Simulation summary

Q: What does r²SCAN give for Sr2Ca2As2O (Cmm2) (+1% biaxial strain in the (100) plane)?
A: The m_e* is 0.31 m0.

Task: estimate the MACE-MPA-0 (machine-learned potential) result for ordered Ba0.5Sr0.5TiO3 (No. 123) (-1% strain applied along the [110] axis).
Answer: average volume per atom 12.6 Å^3/atom